DFT results

Task: estimate the DFT (r2SCAN) result for the (101̄0) face of Y₂O₂(CN₂) (P3̄m1) (half a layer of CN₂ termination above YO).
Answer: surface energy 1.17 J/m²

Task: estimate the DFT (r2SCAN) result for Y₃Ni₄B₄C₃(101) (I4/mmm) (half a layer of Y termination above Ni, B, C and Y).
Answer: surface energy 2.25 J/m²